Compound  System  Functional  Remark  C_Q(¹¹⁵In) [MHz]
amorphous In2O3 (a-In2O3)  In atom (bonded to 5 O and 1 H; to 6 O without the defect; 2.14 Å from the defect) at an O vacancy holding one H (charge +1; as H on metal; the missing O was bonded to 3 In; nearest metals In at 1.9 Å, In at 2.3 Å, In at 2.4 Å, In at 3.4 Å and In at 4.0 Å)  HSE06 on r2SCAN geometries  such values missed their lab check, which had only other elements; a learned potential made the glass  -357